Simulation summary

According to PBE+D3(BJ), PtTiSSe₃ [#156] has a shear modulus (Hill average) of 30.81 GPa, a Young's modulus (Hill average) of 76.68 GPa, an elastic constant C11 of 134.8 GPa, an elastic constant C12 of 41.25 GPa, an elastic constant C13 of 24.78 GPa and an elastic constant C33 of 52.39 GPa.

According to DFT (LDA), NbCo [P-6m2] has a magnetic moment of 0.17 μB/atom.

According to DFT (r2SCAN), MoZrC₂ [#123] (biaxially strained by -0.75% in the (001) plane) (remark: doubtful) has an energy relative to the unstrained cell of 2.927 meV/atom.

At the DFT (PBEsol) level, NaBiS2 [I41/amd] shows a lattice constant a of 5.621 Å, a lattice constant c of 11.62 Å, a density of 5.357 g/cm³, a mean distance to the nearest neighbour of 2.799 Å, a shortest distance from Bi to its first shell of neighbours of 2.795 Å and a longest distance from Bi to its first shell of neighbours of 2.813 Å.